First-principles data

SevenNet-0+D3(BJ) (machine-learned potential) predicts that an atomically thin sheet of GaS (space group R-3m) (2 layers) has a cleavage energy of 0.29 J/m^2.

DFT-PBEsol gives a (11-20) slab of BInP₂ (space group R3m) (5.5 Å film) an IP of 4.30 eV.